Calculated properties

compound	symmetry	theory	remark	lowest optical phonon at the zone centre (negative if imaginary) [cm⁻¹]
CrFeSi	F-43m, No. 216	PBEsol	-	274.4
Ti2Pd2GaSb	I-42d, No. 122	PBEsol	-	102.8
TiPd4	I4/m, No. 87	PET-MAD-S 1.6 (machine-learned potential)	-	115.9
Ni2AuInSb	P3m1	MACE-MPA-0 (machine-learned potential)	-	61.75
Pb5SSe3Te	I4mm, No. 107	PBEsol	-	-35.50
MnRh2Al3	P4/mmm, No. 123	r²SCAN	doubtful	118.1
CaCuAs	P-62m	MACE-MPA-0 (machine-learned potential)	-	68.13
TiRu2Ni3Al4	P4mm, No. 99	SevenNet-l3i5 (machine-learned potential)	-	67.04
Ti3Pt2NiGe3	P3m1, No. 156	PET-OMat-S (machine-learned potential)	-	68.07
Rh5Ni	P4/mmm	PBEsol	-	101.1
LaPtAuSi2	P4/nmm, No. 129	PBEsol	-	65.41
MgHg2Zn2Te5	Imm2, No. 44	PBEsol	-	18.16